Simulation summary

amorphous SiO2 with 4.1 OH per nm², reaction O-H* + LaCp3 → O-La(C5H5)2* + CpH (LaCp3 = tris(cyclopentadienyl)lanthanum) at a full inhibitor layer of (dimethylamino)trimethylsilane (bound by SiMe3(NMe2) + H* → SiC3H9* + C2H7N; 2.8 per nm²), 1.45 nm² cell, gas at 10 Pa by transition-state theory on optB88-vdW//r2SCAN+rVV10 (remark: not checked against measurements; a spectator ligand has slipped on or left its metal; one patch of a glass that a learned potential made; the slab has a lower form; with estimated vibrations) => log10(net TOF / s⁻¹) at 150 °C, without competing reactions -22.5, log10(net TOF / s⁻¹) at 250 °C, without competing reactions -18.5, log10(net TOF / s⁻¹) at 350 °C, without competing reactions -15.8
clean Cu(111) surface, reaction C3H4F3S* → C3H4F3* + S* at a full inhibitor layer of CF3C2H4SH (bound by CF3C2H4SH → C3H4SF3* + ½ H2; 6.1 per nm²), lateral cell area: 1.48 nm² by transition-state theory on r2SCAN+rVV10 (remark: this method missed its lab check on layers' densities and losses; a structure isn't fully relaxed; the product can fall back, so it assumes a further step that takes 1 s; the products may lie far above their lowest places; with estimated vibrations) => log10(net TOF / s⁻¹) at 150 °C, without competing reactions -15.4, log10(net TOF / s⁻¹) at 250 °C, without competing reactions -12.6, log10(net TOF / s⁻¹) at 350 °C, without competing reactions -10.6, log10(net TOF / s⁻¹) at 450 °C, without competing reactions -9.2